formula; symmetry; case; functional; theoretical lowest direct band-gap energy E_dir [eV]
ordered AlAs₀.₅Sb₀.₅; No. 156; (0001) biaxial strain, ε = -1%; revPBE; 0.425